First-principles data

Crystal	Symmetry	System	Functional	Result
RuRh2Co3	P3m1	Ni substituting for Co (next to 9 Co and 3 Ru), 16.7% Ni	DFT (PBE)	density of states within about 0.4 eV of the Fermi level 1.235 states/eV per atom; spin polarisation near the Fermi level -18.24 %; net spin moment of the cell 9.611 μB; largest spin moment on one atom 1.780 μB
PdNiSi2	No. 26	-	DFT (PBEsol)	density of states within about 0.2 eV of the Fermi level 0.261 states/eV per atom
trigonal Te	P3121	(0001) surface, 11.9 Å film	SevenNet-l3i5 (machine-learned potential)	surface energy 0.22 J/m2
MgCdZn2Te4	Cm	-	SevenNet-l3i5 (machine-learned potential)	volume 32.5 Å³/atom